Simulation summary

Sr4ZrTi3O12 (Im-3m, no. 229) by rigid-ion Morse (force field) => volume 12.6 Å³/atom
YAlInN3 (P3m1, no. 156), (11-20) surface plane, 6.5 Å film by DFT (PBE) => ionization energy 3.65 eV
Ti4VCN4 (R3m, no. 160), point defect O_N (site 3 of 4), 8.33% O by DFT (PBEsol) => density of states within about 0.4 eV of the Fermi level 0.481 states/eV per atom, spin polarisation near the Fermi level 8.26 %, net spin moment of the cell 1.674 μB, largest spin moment on one atom 0.584 μB
As4S3Se3 (Cm) by GLLB-SC (remark: doubtful) => hole mass (harmonic mean over directions) 0.762 m_e
GaAlNP (R3m, no. 160), (11-20) surface plane, 7.1 Å film by PBE+D3(BJ) (remark: doubtful: it includes the strain energy of another functional's geometry) => surface energy 0.88 J/m2
Pd5TlAs (P4/mmm, no. 123), point defect Tl_Pd^× (12-fold site), 28-atom cell, from the pure elements by PET-MAD-S 1.6 (machine-learned potential) => formation energy 1.66 eV
Ta3NbC3 (R3m, no. 160), point defect P_C (site 2 of 3), 1 in 12 by DFT (PBEsol) => lattice constant a 3.142 Å, lattice constant c 30.68 Å, mean distance from the doped site to its 6 nearest neighbours 2.357 Å, change in volume per atom 2.783 %
orthorhombic NaH2N by revPBE+D3(BJ) (remark: doubtful: it relaxed to a cell whose proportions differ from the given one's by over 8%) => formation energy -0.40 eV/atom; vs experiment: formation enthalpy = -28.4 kcal/mol (298 K)
hcp Fe (P63/mmc) by DFT (PBEsol) (remark: doubtful) => density of states within about 0.2 eV of the Fermi level 1.273 states/eV per atom, mean Fermi velocity 3.596 10⁵ m/s
Si-II, (001) surface plane, 10.6 Å film by SCC-DFTB (tight binding) (remark: doubtful) => surface energy 0.58 J/m2; vs experiment: Si (Fd-3m): surface energy = 1.23 J/m² ({111} implied)
wolframite InTaO4, (010) surface plane, 17.4 Å film by DFT-LDA (remark: doubtful: it includes the strain energy of another functional's geometry) => surface energy 1.06 J/m2
ordered Hf0.5Zr0.5O2 (Pc, no. 7), point defect Zr_Hf^×, 24-atom cell, from the pure elements by MACE-MPA-0 (machine-learned potential) => formation energy 0.62 eV